Calculated properties

Calculations on $\mathrm{Ba_{W}}$ in 2H-WSe$_{2}$ [P6$_{3}$/mmc] (under the most favourable growth conditions for the dopant, Δμ_Ba = -4.64 eV and Δμ_W = -1.56 eV relative to the elemental phases) with r2SCAN+rVV10 with HSE06 band edges (remark: the defect may not keep this charge in a larger cell; not checked against measurements) yield a formation energy E$_{f}$ of the defect with charge +2 for a Fermi level at the top of the valence band of 8.27 eV.